Simulation summary

crystal  symmetry  system  theory  remark  cleavage energy [J/m²]
MgV2O2F8  C2/m  2D slab, 1 layer  r2SCAN+rVV10  -  0.2
indium monosulfide  R-3m  2D slab, 1 layer  r2SCAN+D3(BJ)  -  0.3
HfSn2Se6  P-31m  2D slab, 1 layer  HSE06+D3  -  0.2
ordered ZrS0.5Se1.5  Pmn21  2D slab, 1 layer  r2SCAN+D3(BJ)  -  0.3
Hf2ZrTiSe8  C2/m  2D slab, 1 layer  rVV10  -  0.4
MnSn2O2Cl2  C2/m  2D slab, 2 layers  rVV10  not the ground state  0.4
Sn2Mo2S5Se3  Cm  2D slab, 1 layer  PET-MAD-S 1.6+D3(BJ) (machine-learned potential)  -  0.4
AsSe2  C2/m  2D slab, 1 layer  HSE06+D3  -  0.2
V3S2  I4/mmm  2D slab, 3 layers  r2SCAN+D3(BJ)  -  0.8
ordered WS1.5Te0.5  P2/m  2D slab, 3 layers  r2SCAN+D3(BJ)  -  0.5
TaMo4Se10  P1  sheet, 1 layer  rVV10  -  0.5
W3MoS4Te4  Cm  2D slab, 1 layer  optB88-vdW  -  0.3
SnSiTe3  P-31m  2D slab, 2 layers  r2SCAN+rVV10  -  0.3
SnTiNb2S8  C2  2D slab, 2 layers  rVV10  -  0.4
BiSF  Pnma  sheet, 1 layer  rVV10  -  0.8
CoSI  C2/m  2D slab, 1 layer  r2SCAN+rVV10  -  0.3